Task: estimate the hybrid DFT (HSE06) result for the (110) face of SnO(SO₄) (C2/c, no. 15) (O-terminated, with OS beneath, from the bulk band edges).
Answer: conduction band minimum below the vacuum level 5.9 eV

Task: estimate the hybrid DFT (HSE06) result for the (011) surface of GeBr2F10 (P21/c) (ending in F (out of 3 F) over F, Br, F, F, 2 F (out of 3 F) and BrF, from the bulk band edges).
Answer: conduction band minimum below the vacuum level 4.7 eV

Task: estimate the DFT (r2SCAN) result for the (10-10) surface of GeSi3O8 (P3221) (ending in half a plane of Si over 2 O, from the bulk band edges).
Answer: conduction band minimum below the vacuum level 2.5 eV

Task: estimate the hybrid DFT (HSE06) result for a (110)-oriented TlNdP₂S₇ surface (P2₁/c, no. 14) (S-terminated, with TlS beneath, from the bulk band edges) (remark: 4f levels left out).
Answer: conduction band minimum below the vacuum level 3.4 eV

Task: estimate the r²SCAN+rVV10 result for a (100)-oriented TeSe₂ surface (C2/m, no. 12) (Se-terminated, with Te beneath, from the bulk band edges).
Answer: conduction band minimum below the vacuum level 4.3 eV

Task: estimate the r²SCAN+rVV10 result for a (110)-oriented rock-salt SrS surface (Fm3̄m, no. 225) (SrS-terminated, with SrS beneath, from the bulk band edges).
Answer: conduction band minimum below the vacuum level 2.0 eV

Q: What does hybrid DFT (HSE06) give for the (110) surface of BaPt(PO4)2 (C2/m) (ending in O over P, O and 2 O, from the bulk band edges)?
A: The conduction band minimum below the vacuum level is 6.5 eV.

Q: What does hybrid DFT (HSE06) give for a (101̄1)-oriented Sr₃CoIrO₆ surface (R3̄c, no. 167) (Sr-terminated, with O beneath, from the bulk band edges)?
A: The conduction band minimum below the vacuum level is 2.6 eV.